| Compound | Space group | Theory | Calculated energy gap [eV] |
|---|---|---|---|
| indium(I) chloride | Cmcm | DFT-HSE06 | 1.52 |
| CaPdBN | P4/nmm | DFT-r2SCAN | 0.00 |